First-principles data

harmonic transition-state theory on rev-vdW-DF2 run on reaction Ru(acac)2(CO)2* → Ru(CH3C(O)CHC(CH2)O)(acac)(CO)2* + H* on Ru(0001) precovered with 15.7 Si per nm², 1.59 nm² cell, acac: acetylacetonate (remark: this method missed its lab check on clean surfaces' barriers; the search may have missed a lower arrangement of the layer; the barrier may be too low, as DFT didn't follow the whole path) finished: 200 °C forward rate constant, log10(k/s⁻¹) = 6.8, 300 °C forward rate constant, log10(k/s⁻¹) = 7.6, 400 °C forward rate constant, log10(k/s⁻¹) = 8.2, log10 of the reactive sticking coefficient at 300 °C = -4.0